Relaxed structures from a DFT study of interstitial H near the interface of nitrided SiO2 on 4H-SiC(11-20)

They can include metastable forms and reference structures, such as a clean host or a free molecule. Learned potentials proposed many of the starting structures, and made any amorphous part.

A periodic cell (C68H5N12O60Si107, net moment 1 μB), relaxed in r2SCAN:
252
Lattice="10.6618 0 0 0 10.0772 0 0.2082 1.0451 27.3764" pbc="T T T"
Si 2.633 0.168 0.604
C 2.722 2.129 0.563
Si 0.946 2.88 0.64
Si 8.013 0.398 0.734
Si 9.95 5.385 0.688
Si 6.195 7.815 0.714
C 6.3 9.688 0.702
Si 6.267 2.852 0.787
Si 4.587 5.285 0.781
Si 0.932 7.841 0.775
N 1.002 9.604 0.849
N 7.853 2.149 0.907
N 0.875 4.643 0.852
N 6.211 4.605 0.897
N 4.62 7.038 0.904
N 10.006 7.136 0.898
C 0.039 2.127 2.133
C 8.931 4.667 2.124
C 3.617 9.659 2.128
Si 0.073 0.239 2.175
Si 5.373 0.263 2.205
C 5.345 2.146 2.246
Si 3.581 2.745 2.208
Si 8.91 2.777 2.18
C 3.581 4.642 2.22
Si 1.818 5.273 2.206
Si 7.162 5.285 2.201
C 1.873 7.154 2.219
C 7.203 7.171 2.151
Si 3.643 7.753 2.212
Si 8.977 7.799 2.185
C 8.96 9.7 2.159
Si 2.717 0.217 3.714
Si 8.067 0.248 3.738
C 2.69 2.119 3.729
Si 0.914 2.753 3.725
C 0.933 4.646 3.748
Si 9.82 5.284 3.729
Si 6.297 7.801 3.735
C 0.936 9.688 3.741
C 6.284 9.692 3.73
C 8.059 2.152 3.751
Si 6.268 2.768 3.766
C 6.282 4.661 3.76
Si 4.492 5.277 3.765
C 4.516 7.176 3.766
C 9.83 7.185 3.75
Si 0.957 7.796 3.756
Si 0.055 0.243 5.286
Si 5.389 0.242 5.277
C 0.045 2.136 5.276
C 5.376 2.137 5.29
Si 3.596 2.753 5.28
Si 8.935 2.764 5.291
C 3.601 4.643 5.292
C 8.936 4.653 5.274
Si 1.825 5.277 5.286
Si 7.162 5.287 5.292
C 1.84 7.172 5.287
C 7.174 7.179 5.275
Si 3.617 7.801 5.293
Si 8.946 7.805 5.288
C 3.612 9.688 5.265
C 8.943 9.691 5.277
C 2.709 2.135 6.824
C 8.041 2.139 6.83
Si 0.935 2.76 6.817
Si 6.264 2.764 6.824
C 0.94 4.648 6.823
C 6.272 4.652 6.827
Si 4.495 5.281 6.825
Si 9.828 5.286 6.815
C 4.505 7.176 6.829
C 9.838 7.178 6.821
Si 0.953 7.802 6.819
Si 6.283 7.805 6.812
C 0.945 9.69 6.828
C 6.275 9.691 6.814
Si 2.723 10.316 6.815
Si 8.054 10.317 6.818
C 7.17 7.178 8.345
Si 8.942 7.807 8.35
Si 5.38 10.328 8.348
C 5.374 2.143 8.358
C 10.708 2.139 8.359
Si 3.6 2.763 8.364
Si 8.933 2.763 8.366
C 3.604 4.652 8.364
C 8.936 4.652 8.356
Si 1.83 5.285 8.354
Si 7.164 5.289 8.355
C 1.839 7.176 8.35
Si 3.608 7.81 8.36
C 3.609 9.694 8.36
C 8.943 9.692 8.357
Si 10.712 10.325 8.369
C 2.704 2.139 9.918
C 8.037 2.139 9.911
Si 0.926 2.758 9.898
Si 6.262 2.767 9.886
C 0.937 4.646 9.893
C 6.272 4.655 9.897
Si 4.499 5.288 9.89
Si 9.823 5.282 9.889
C 4.516 7.182 9.9
C 9.843 7.177 9.885
Si 0.961 7.804 9.88
Si 6.293 7.809 9.876
C 0.947 9.691 9.922
C 6.279 9.694 9.881
Si 2.726 10.314 9.905
Si 8.061 10.317 9.893
C 10.701 2.136 11.443
C 5.378 2.156 11.426
C 8.922 4.646 11.441
C 3.614 4.66 11.438
Si 1.83 5.277 11.41
Si 7.153 5.296 11.423
C 1.848 7.18 11.41
C 7.18 7.188 11.41
Si 3.619 7.819 11.417
Si 8.961 7.813 11.409
C 8.944 9.699 11.44
Si 5.396 10.335 11.401
Si 3.592 2.767 11.451
Si 8.918 2.752 11.452
C 3.615 9.706 11.461
Si 10.715 10.32 11.462
Si 9.838 5.292 12.941
C 9.888 7.178 12.95
Si 0.986 7.806 12.945
C 6.298 9.702 12.949
C 8.016 2.133 13.041
Si 0.883 2.72 13.006
Si 6.249 2.78 12.971
C 0.924 4.625 12.961
C 6.265 4.671 13.016
Si 4.484 5.294 12.972
C 4.567 7.176 12.998
Si 6.338 7.813 12.958
Si 2.719 10.335 13.006
Si 8.079 10.3 12.999
C 2.666 2.153 13.059
C 0.96 9.69 13.081
N 2 7.112 14.235
N 10.575 2.015 14.335
N 5.224 2.162 14.268
N 7.318 7.152 14.285
N 3.496 4.674 14.35
Si 1.845 5.371 14.377
Si 7.253 5.391 14.442
Si 3.551 7.844 14.363
Si 8.94 7.831 14.422
N 9.016 9.59 14.354
Si 5.367 10.476 14.358
Si 8.988 2.771 14.53
Si 3.646 2.89 14.47
C 8.998 4.677 14.538
C 3.678 9.673 14.526
Si 10.602 10.337 14.555
H 3.145 10.028 15.417
O 6.396 10.185 15.572
O 0.914 5.17 15.724
O 9.643 7.124 15.743
H 8.409 2.291 15.807
O 6.475 4.949 15.811
H 3.975 6.104 15.811
Si 9.969 5.514 15.903
O 4.128 7.09 15.898
O 3.16 2.548 16.015
O 0.459 9.901 16.079
O 4.201 4.694 17.136
Si 6.38 9.976 17.134
Si 5.816 4.989 17.253
Si 3.333 3.338 17.427
O 9.526 5.074 17.402
O 5.082 9.039 17.442
Si 4.651 7.513 17.493
O 7.725 9.273 17.61
Si 0.536 9.978 17.707
O 5.864 6.513 17.81
O 6.314 1.307 17.867
O 0.437 1.452 18.117
O 1.904 3.62 18.091
O 6.457 3.913 18.243
O 1.951 9.405 18.271
O 4.203 2.548 18.549
O 3.399 7.285 18.459
O 10.063 9.173 18.557
Si 5.807 2.521 18.764
Si 0.948 2.681 19.014
Si 9.866 5.034 18.979
Si 8.513 9.28 19.019
O 0.431 6.051 19.312
Si 2.738 8.486 19.347
O 10.309 3.543 19.424
O 7.889 8.028 19.825
O 8.612 5.5 19.903
O 8.25 10.6 19.931
O 3.997 9.242 20.023
O 1.805 2.183 20.282
O 6.286 2.327 20.272
O 1.795 7.893 20.515
Si 0.658 6.773 20.751
Si 8.434 6.861 20.79
Si 7.205 1.192 20.984
O 9.905 7.4 21.24
Si 4.567 9.74 21.46
O 6.149 10.12 21.452
Si 2.35 1.822 21.748
O 3.729 0.997 21.769
O 1.033 5.686 21.891
O 7.464 6.613 22.042
O 8.06 1.942 22.134
O 1.177 0.963 22.469
O 4.301 8.557 22.523
O 2.686 3.136 22.634
O 9.688 4.093 22.637
O 7.007 4.205 22.936
Si 8.331 3.264 23.049
Si 0.182 5.133 23.166
Si 6.839 5.78 23.305
O 5.302 6.291 23.555
Si 4.937 7.869 23.845
O 10.174 6.344 23.968
O 6.389 8.524 24.049
Si 1.025 10.832 24.071
Si 2.334 3.376 24.2
O 1.22 4.528 24.231
O 10.136 10.714 24.432
O 1.917 9.578 24.514
O 8.591 2.782 24.576
O 7.691 5.966 24.674
O 1.652 2.048 24.817
O 8.881 8.247 25.03
O 7.563 10.516 24.996
O 3.615 3.737 25.091
Si 9.098 6.649 25.12
O 4.003 8.215 25.128
Si 8.896 1.323 25.199
Si 7.429 8.929 25.195
Si 2.849 9.168 25.775
Si 4.047 3.99 26.629
O 9.542 6.12 26.579
O 6.905 8.399 26.618
O 3.391 10.489 26.61
O 9.166 1.303 26.781
O 5.6 3.472 26.83
H 0.414 3.615 26.779
O 4.114 5.62 26.843
O 1.879 8.366 26.79
H 5.968 11.082 27.19

A periodic cell (C68H5N12O60Si107, charge +1), relaxed in r2SCAN:
252
Lattice="10.6618 0 0 0 10.0772 0 0.2082 1.0451 27.3764" pbc="T T T"
Si 2.629 0.165 0.586
C 2.721 2.126 0.554
Si 0.944 2.877 0.628
Si 8.014 0.401 0.717
Si 9.942 5.384 0.699
Si 6.186 7.819 0.706
C 6.298 9.692 0.698
Si 6.268 2.853 0.777
Si 4.583 5.283 0.766
Si 0.931 7.838 0.767
N 1 9.601 0.847
N 7.852 2.151 0.909
N 0.867 4.64 0.852
N 6.208 4.605 0.895
N 4.616 7.034 0.906
N 10.006 7.135 0.904
C 0.038 2.125 2.13
C 8.929 4.665 2.138
C 7.198 7.171 2.147
C 3.613 9.656 2.122
Si 0.07 0.236 2.162
Si 5.37 0.264 2.191
C 5.343 2.146 2.241
Si 3.578 2.742 2.192
Si 8.91 2.775 2.172
C 3.578 4.638 2.212
Si 1.815 5.271 2.195
Si 7.16 5.285 2.192
C 1.869 7.151 2.219
Si 3.639 7.75 2.201
Si 8.973 7.8 2.175
C 8.957 9.7 2.152
Si 2.715 0.216 3.7
Si 8.064 0.246 3.724
C 2.69 2.115 3.721
C 8.059 2.148 3.748
Si 0.915 2.749 3.713
C 0.93 4.642 3.745
Si 9.818 5.282 3.724
C 9.824 7.182 3.747
Si 0.952 7.792 3.747
Si 6.292 7.797 3.723
C 0.933 9.684 3.735
C 6.281 9.689 3.723
Si 6.267 2.766 3.755
C 6.279 4.659 3.755
Si 4.489 5.272 3.75
C 4.512 7.172 3.762
Si 0.056 0.237 5.272
Si 5.388 0.236 5.261
C 0.046 2.13 5.271
C 5.376 2.131 5.284
Si 3.595 2.748 5.264
Si 8.935 2.759 5.28
C 3.599 4.637 5.284
C 8.933 4.647 5.275
Si 1.823 5.271 5.274
Si 7.158 5.282 5.279
C 1.836 7.167 5.284
C 7.17 7.175 5.271
Si 3.615 7.794 5.28
Si 8.944 7.799 5.276
C 3.608 9.683 5.259
C 8.94 9.686 5.272
C 2.711 2.129 6.814
C 8.042 2.133 6.822
Si 0.936 2.753 6.806
Si 6.265 2.759 6.813
C 0.936 4.641 6.818
C 6.268 4.646 6.819
Si 4.491 5.275 6.812
Si 9.83 5.28 6.804
C 4.499 7.17 6.823
C 9.832 7.171 6.815
Si 0.947 7.795 6.81
Si 6.274 7.797 6.801
C 0.942 9.682 6.82
C 6.272 9.684 6.806
Si 2.718 10.313 6.802
Si 8.049 10.316 6.805
C 5.374 2.133 8.348
Si 1.828 5.276 8.344
Si 7.157 5.281 8.344
C 1.835 7.169 8.347
C 7.166 7.172 8.34
Si 8.941 7.795 8.34
Si 5.382 10.315 8.336
C 10.709 2.128 8.351
Si 3.598 2.755 8.353
Si 8.934 2.752 8.354
C 3.601 4.643 8.352
C 8.931 4.64 8.352
Si 3.611 7.796 8.352
C 3.605 9.685 8.352
C 8.94 9.683 8.35
Si 10.716 10.312 8.357
C 2.705 2.13 9.905
C 8.036 2.128 9.897
Si 0.928 2.746 9.889
Si 6.259 2.758 9.878
C 0.935 4.636 9.885
C 6.265 4.647 9.882
Si 4.491 5.279 9.879
Si 9.832 5.28 9.872
C 4.505 7.174 9.897
C 9.837 7.167 9.878
Si 0.955 7.792 9.876
Si 6.28 7.797 9.869
C 0.944 9.68 9.914
C 6.273 9.684 9.872
Si 2.72 10.311 9.896
Si 8.05 10.31 9.883
C 5.373 2.141 11.41
C 10.699 2.121 11.433
Si 8.918 2.731 11.443
Si 3.583 2.757 11.445
C 3.613 4.649 11.417
C 8.903 4.624 11.416
Si 1.832 5.264 11.409
Si 7.135 5.287 11.415
C 1.846 7.168 11.404
C 7.171 7.179 11.406
Si 3.626 7.797 11.437
Si 8.957 7.793 11.405
C 3.607 9.692 11.448
C 8.938 9.684 11.428
Si 5.393 10.316 11.401
Si 10.718 10.3 11.462
Si 9.876 5.297 12.921
C 9.884 7.165 12.94
C 6.285 9.688 12.946
C 2.663 2.138 13.035
C 7.997 2.108 13.007
Si 0.888 2.707 12.999
Si 6.228 2.762 12.966
C 0.935 4.614 12.963
C 6.24 4.652 12.979
Si 4.457 5.293 12.979
C 4.542 7.17 13.013
Si 0.998 7.786 12.954
Si 6.307 7.797 12.961
Si 2.709 10.33 12.999
Si 8.066 10.267 12.997
C 0.951 9.668 13.067
C 8.816 4.528 14.229
N 2.002 7.107 14.232
N 10.568 1.978 14.311
N 5.221 2.139 14.253
N 3.49 4.622 14.294
N 7.314 7.136 14.265
N 9.009 9.564 14.332
Si 1.888 5.367 14.391
Si 7.172 5.398 14.447
Si 8.933 7.8 14.418
Si 5.352 10.451 14.379
Si 8.992 2.697 14.53
Si 3.638 2.869 14.47
Si 3.582 7.823 14.486
C 3.651 9.687 14.482
Si 10.608 10.299 14.561
H 3.14 10.045 15.387
O 6.37 10.118 15.578
O 0.934 5.148 15.703
O 9.644 7.12 15.71
H 8.396 2.292 15.817
O 6.465 4.927 15.805
O 4.14 7.317 15.923
O 3.14 2.53 15.996
O 0.456 9.873 16.074
Si 10.694 6.217 16.578
O 4.155 4.688 17.117
Si 5.736 5.06 17.233
Si 6.399 10.02 17.168
H 0.937 7.125 17.268
Si 3.338 3.325 17.421
Si 4.625 7.609 17.442
O 9.763 5.319 17.565
O 5.12 9.138 17.597
O 7.76 9.318 17.615
O 5.839 6.582 17.748
Si 0.552 9.973 17.718
O 6.426 1.426 17.757
O 0.409 1.451 18.089
O 1.903 3.587 18.089
O 6.417 4.012 18.243
O 1.973 9.45 18.286
O 4.235 2.509 18.502
O 3.439 7.358 18.507
O 10.087 9.149 18.555
Si 5.845 2.573 18.712
Si 0.949 2.65 19.013
Si 8.539 9.285 19.029
Si 9.961 5.043 19.153
O 10.306 3.496 19.446
Si 2.775 8.549 19.382
O 0.576 5.949 19.574
O 7.951 8.019 19.832
O 8.28 10.601 19.943
O 8.687 5.502 20.037
O 3.985 9.372 20.062
O 6.328 2.343 20.216
O 1.818 2.136 20.268
O 1.831 7.979 20.568
Si 0.749 6.838 20.914
Si 8.495 6.902 20.857
Si 7.236 1.234 20.973
O 9.96 7.45 21.316
Si 4.584 9.824 21.495
O 6.171 10.19 21.486
Si 2.341 1.837 21.758
O 3.758 1.081 21.861
O 8.107 2.008 22.1
O 1.149 5.834 22.116
O 7.506 6.692 22.101
O 1.181 0.945 22.465
O 4.309 8.614 22.531
O 2.581 3.184 22.63
O 9.754 4.148 22.665
O 7.059 4.257 22.927
Si 8.381 3.313 23.033
Si 0.223 5.178 23.276
Si 6.85 5.82 23.315
O 5.303 6.318 23.537
Si 4.939 7.893 23.832
O 10.166 6.361 24.067
O 6.388 8.551 24.052
Si 1.02 10.816 24.062
Si 2.312 3.369 24.219
O 1.207 4.522 24.364
O 10.129 10.712 24.425
O 1.894 9.552 24.519
O 8.616 2.804 24.561
O 7.653 5.998 24.719
O 1.661 2.019 24.822
O 7.554 10.546 25.01
O 3.627 3.705 25.079
O 4.006 8.213 25.129
O 8.873 8.273 25.077
Si 8.9 1.343 25.184
Si 9.058 6.671 25.171
Si 7.419 8.957 25.196
Si 2.845 9.156 25.763
Si 4.051 3.981 26.609
O 9.481 6.116 26.629
O 6.881 8.41 26.614
O 3.387 10.479 26.607
O 9.172 1.321 26.774
O 5.602 3.466 26.829
H 0.399 3.606 26.779
O 4.113 5.611 26.835
O 1.888 8.354 26.798
H 5.967 11.082 27.183

A periodic cell (C68H5N12O60Si107, charge +1), relaxed in HSE06:
252
Lattice="10.6618 0 0 0 10.0772 0 0.2082 1.0451 27.3764" pbc="T T T"
Si 2.631 0.17 0.614
C 2.722 2.131 0.583
Si 8.012 0.404 0.741
Si 0.95 2.883 0.655
Si 9.952 5.389 0.695
Si 6.198 7.816 0.727
C 6.301 9.69 0.719
Si 6.263 2.854 0.802
Si 4.59 5.284 0.798
Si 0.937 7.844 0.787
N 7.847 2.151 0.933
N 0.874 4.643 0.873
N 6.21 4.604 0.92
N 4.629 7.034 0.929
N 10.014 7.136 0.921
N 1.005 9.605 0.873
C 0.039 2.129 2.148
C 8.933 4.669 2.137
C 3.618 9.659 2.142
Si 0.074 0.24 2.184
Si 5.374 0.264 2.212
Si 3.58 2.744 2.214
Si 8.909 2.778 2.188
C 3.58 4.641 2.237
Si 1.818 5.274 2.216
Si 7.164 5.285 2.211
C 1.877 7.154 2.234
C 7.207 7.172 2.167
Si 3.648 7.752 2.22
Si 8.982 7.799 2.193
C 8.962 9.701 2.17
C 5.343 2.146 2.263
Si 2.718 0.219 3.716
Si 8.068 0.25 3.739
C 2.69 2.118 3.739
Si 0.916 2.753 3.729
Si 9.821 5.285 3.731
Si 6.299 7.799 3.738
C 6.286 9.691 3.739
C 8.061 2.152 3.763
Si 6.27 2.768 3.771
C 0.933 4.646 3.761
C 6.283 4.661 3.772
Si 4.494 5.276 3.77
C 4.519 7.176 3.779
C 9.832 7.185 3.761
Si 0.958 7.795 3.76
C 0.938 9.688 3.752
Si 0.059 0.242 5.285
Si 5.393 0.241 5.274
C 0.047 2.135 5.285
C 5.378 2.136 5.297
Si 3.598 2.752 5.278
Si 8.938 2.764 5.293
C 3.603 4.642 5.301
C 8.938 4.653 5.281
Si 1.826 5.275 5.288
Si 7.165 5.286 5.293
C 1.843 7.172 5.295
C 7.177 7.179 5.283
Si 3.62 7.799 5.293
Si 8.95 7.803 5.287
C 3.614 9.687 5.272
C 8.945 9.691 5.284
C 2.714 2.135 6.827
C 8.046 2.14 6.834
Si 0.939 2.759 6.815
Si 6.269 2.763 6.822
C 0.941 4.648 6.829
C 6.273 4.652 6.832
Si 4.497 5.28 6.826
Si 9.83 5.284 6.814
C 4.505 7.175 6.834
C 9.838 7.177 6.825
Si 0.95 7.8 6.818
Si 6.281 7.802 6.81
C 0.947 9.688 6.831
C 6.277 9.69 6.816
Si 2.721 10.319 6.811
Si 8.053 10.323 6.815
C 7.173 7.178 8.346
Si 8.948 7.801 8.348
Si 5.387 10.323 8.342
C 5.378 2.139 8.357
C 10.712 2.137 8.361
Si 3.604 2.761 8.359
Si 8.936 2.761 8.362
C 3.605 4.65 8.37
C 8.938 4.65 8.36
Si 1.83 5.283 8.353
Si 7.165 5.286 8.352
C 1.841 7.176 8.353
Si 3.615 7.803 8.356
C 3.611 9.692 8.36
C 8.945 9.69 8.358
Si 10.719 10.321 8.364
C 2.71 2.139 9.913
C 8.042 2.139 9.908
Si 0.931 2.757 9.893
Si 6.267 2.765 9.879
C 0.939 4.647 9.895
C 6.273 4.654 9.897
Si 4.501 5.286 9.887
Si 9.825 5.28 9.888
C 4.512 7.181 9.902
C 9.842 7.174 9.884
Si 0.955 7.801 9.875
Si 6.29 7.805 9.871
C 0.949 9.69 9.92
C 6.28 9.692 9.876
Si 2.722 10.32 9.896
Si 8.057 10.322 9.888
C 10.704 2.134 11.435
C 5.381 2.15 11.417
Si 3.596 2.759 11.441
C 8.929 4.643 11.441
C 3.609 4.655 11.446
Si 1.826 5.28 11.411
Si 7.162 5.291 11.417
C 1.852 7.182 11.404
C 7.183 7.185 11.403
Si 3.629 7.81 11.427
Si 8.969 7.806 11.409
C 3.614 9.704 11.449
C 8.944 9.696 11.433
Si 5.403 10.325 11.399
Si 8.919 2.748 11.451
Si 10.719 10.314 11.463
Si 4.524 5.32 12.921
Si 9.835 5.292 12.947
C 9.893 7.177 12.945
Si 0.99 7.808 12.942
C 6.302 9.694 12.937
C 8.019 2.131 13.032
C 2.659 2.152 13.03
Si 0.875 2.715 13
Si 6.254 2.766 12.96
C 0.933 4.624 12.965
C 6.27 4.662 13.005
C 4.559 7.181 13
Si 6.333 7.805 12.951
Si 2.709 10.332 12.99
Si 8.081 10.303 12.995
C 0.953 9.69 13.071
N 5.229 2.128 14.244
N 2.011 7.118 14.213
N 10.571 2.011 14.316
N 7.328 7.144 14.252
N 9.015 9.585 14.334
N 3.51 4.642 14.363
Si 1.787 5.418 14.386
Si 7.247 5.394 14.446
Si 8.938 7.828 14.418
Si 5.369 10.438 14.36
Si 3.641 2.773 14.459
Si 8.988 2.769 14.527
C 8.993 4.676 14.538
Si 3.589 7.83 14.457
C 3.659 9.689 14.473
Si 10.599 10.335 14.564
H 3.952 4.958 15.241
H 3.15 10.032 15.383
O 6.364 10.115 15.574
O 0.893 5.181 15.724
O 9.629 7.123 15.733
H 8.412 2.28 15.796
O 6.432 4.957 15.778
Si 9.945 5.518 15.921
O 4.158 7.263 15.874
O 3.149 2.515 15.993
O 0.445 9.912 16.078
O 4.172 4.648 17.046
Si 5.759 5.045 17.228
Si 6.373 10.001 17.158
Si 3.334 3.302 17.425
O 9.514 5.081 17.408
Si 4.602 7.581 17.407
O 5.091 9.106 17.554
O 7.73 9.316 17.616
Si 0.527 9.978 17.719
O 6.369 1.399 17.761
O 5.806 6.556 17.762
O 0.416 1.451 18.119
O 1.904 3.578 18.073
O 6.414 3.985 18.227
O 1.939 9.422 18.276
O 3.385 7.319 18.423
O 4.225 2.527 18.521
O 10.053 9.168 18.549
Si 5.836 2.557 18.72
Si 0.937 2.671 19.019
Si 9.855 5.033 18.992
Si 8.51 9.285 19.026
O 0.422 6.037 19.32
Si 2.733 8.485 19.341
O 10.3 3.539 19.407
O 7.89 8.024 19.813
O 8.602 5.499 19.905
O 8.255 10.595 19.947
O 3.961 9.252 20.049
O 6.317 2.336 20.218
O 1.79 2.194 20.292
O 1.783 7.883 20.499
Si 0.652 6.77 20.753
Si 8.426 6.863 20.787
Si 7.202 1.207 20.976
O 9.897 7.394 21.236
O 6.131 10.154 21.44
Si 4.554 9.76 21.464
O 3.723 1.019 21.778
Si 2.344 1.836 21.757
O 1.021 5.692 21.901
O 7.459 6.621 22.041
O 8.041 1.968 22.128
O 1.175 0.976 22.482
O 4.307 8.589 22.542
O 2.682 3.148 22.642
O 9.675 4.108 22.662
O 6.998 4.224 22.951
Si 8.315 3.278 23.055
Si 0.177 5.144 23.177
Si 6.835 5.799 23.307
O 5.302 6.315 23.563
Si 4.936 7.89 23.853
O 10.183 6.354 23.991
O 6.388 8.535 24.074
Si 1.019 10.848 24.08
Si 2.331 3.387 24.204
O 1.216 4.534 24.238
O 10.133 10.734 24.448
O 1.899 9.591 24.538
O 8.567 2.782 24.578
O 7.693 5.985 24.675
O 1.655 2.059 24.823
O 7.561 10.518 25.031
O 3.604 3.746 25.11
Si 9.099 6.658 25.128
O 3.998 8.234 25.136
O 8.883 8.255 25.058
Si 8.889 1.334 25.207
Si 7.43 8.931 25.213
Si 2.842 9.178 25.781
Si 4.045 3.994 26.64
O 9.54 6.131 26.594
O 6.909 8.403 26.64
O 3.384 10.492 26.63
O 9.161 1.328 26.792
H 0.417 3.62 26.796
O 1.885 8.375 26.809
O 5.594 3.474 26.853
O 4.114 5.619 26.869
H 5.971 11.081 27.204
